First-principles data

compound  symmetry  functional  transport spin polarization (negative if minority spins dominate) [%]  lowest intraband plasma frequency over all polarization directions [eV]  largest principal plasma frequency [eV]  resistivity–MFP product [10⁻¹⁶ Ω m²]  resistivity–mean free path product along the most favorable axis [10⁻¹⁶ Ω m²]  resistivity × electron MFP, worst axis [10⁻¹⁶ Ω m²]
AlB2-type ThNi2  -  r²SCAN  0.00  4.53  4.79  9.4  9.4  9.5
tetragonal Rh5InAl4  P4/mmm  r²SCAN  0.00  4.51  4.66  18.3  16.7  19.2
orthorhombic YCu6Al6  Immm  r²SCAN  0.00  4.82  6.29  14.5  10.6  17.9
tetragonal ErPt2Cu  P4/mmm  r²SCAN  0.00  3.66  4.10  28.9  24.3  31.9
Fe3Ir13  Amm2  r²SCAN  0.00  3.19  3.33  13.8  13.0  14.9
L21 ScCo2Ge  -  r²SCAN  0.00  3.82  3.82  19.5  19.5  19.5
Ni4GeSi3  P21/m  r²SCAN  0.00  4.65  5.59  13.2  10.9  16.7
tetragonal PtAl5  I4/mcm  r²SCAN  0.00  2.90  5.69  24.4  13.3  42.0
tetragonal YRh2Si2  I4/mmm  r²SCAN  0.00  3.76  5.31  15.3  10.9  19.2
orthorhombic Zr2Co2Ga  Immm  r²SCAN  30  2.94  4.37  13.6  10.9  20.5
rhombohedral Ni3Ir2  R-3m  r²SCAN  14  4.95  6.95  6.4  5.5  9.5
RbCoNiAl9  P-6m2  r²SCAN  0.00  2.58  4.45  37.5  21.2  60.6
orthorhombic Ni3Rh2  Immm  r²SCAN  14  4.97  6.97  6.8  5.1  9.3
orthorhombic MnIr4Ga3  Pmmm  r²SCAN  0.00  2.77  4.36  24.6  15.6  37.7
monoclinic Ni5Ge3  C2/c  r²SCAN  0.00  3.18  3.62  14.1  13.0  15.3
B2 CoGa  -  r²SCAN  0.00  4.61  4.61  13.4  13.4  13.4
cubic ReNi  Pm-3m  r²SCAN  0.00  7.08  7.08  4.4  4.4  4.4
L12 UIr3  -  r²SCAN  -10  4.48  4.48  10.1  10.1  10.1
cubic V4Mo3Al  Im-3m  r²SCAN  0.00  4.51  4.51  15.2  15.2  15.2
tetragonal Fe3Ni4Ga  I4/mmm  r²SCAN  62  5.94  6.08  9.3  9.1  9.8
trigonal Sc2Rh3Ga  P-3m1  r²SCAN  0.00  2.00  2.06  52.4  52.2  53.0
rhombohedral Rh4GaSi3  R3  r²SCAN  0.00  3.01  3.09  15.9  15.3  16.2
rhombohedral TbAl3  R-3m  r²SCAN  0.00  4.16  4.30  19.2  18.9  19.4
rhombohedral Sc4ZnAl3  R-3m  r²SCAN  0.00  3.42  3.51  19.8  19.4  20.7
orthorhombic LaCu  Pnma  r²SCAN  0.00  2.14  2.85  30.0  25.6  34.3
orthorhombic Sr2Cu5Al5  Amm2  r²SCAN  0.00  3.16  3.47  23.5  21.8  25.8
orthorhombic ErYAl  Pnma  r²SCAN  0.00  2.23  2.73  23.8  20.6  30.3
ThCoGa  P-62m  r²SCAN  0.00  2.63  3.65  17.8  12.5  22.5
monoclinic Sm2W3Si4  P21/c  r²SCAN  0.00  1.69  2.37  38.2  32.1  58.9
rhombohedral Rh3Cu2  R-3m  r²SCAN  2  5.20  6.94  6.1  5.6  7.3
CeCu3Al2  Cmmm  r²SCAN  0.00  3.47  3.82  15.5  14.7  16.8
quaternary Heusler MnCoRhSn  -  r²SCAN  84  5.26  5.26  13.3  13.3  13.3